DFT results

| formula | case | theory | remark | Cu 2p3/2 binding energy (referenced to the Fermi level, calibrated to one measured line) [eV] | copper 2p3/2 core-electron binding energy shift (ΔCEBE) from the same level in the substrate [eV] | ΔBE_initial(Cu 2p3/2) vs. substrate peak [eV] | final-state contribution to the Cu 2p3/2 core-level shift relative to the substrate peak [eV] |
|---|---|---|---|---|---|---|---|
| uncovered (111) face of copper | surface Cu atom (bonded to 9 Cu, and to C of the adsorbate; 0.2 Å above the adsorbate-free surface's top heavy atom; one of 2 alike) beside intact adsorbed MgCp2, surface concentration Γ = 1.14 nm⁻² | r2SCAN ΔSCF on r2SCAN+rVV10 geometries | its lab check passed, but had no case like this; partly dissociated, with a bond stretched by over 18%; at best metastable, as a reacted form is lower | 932.58 | -0.22 | -0.25 | 0.03 |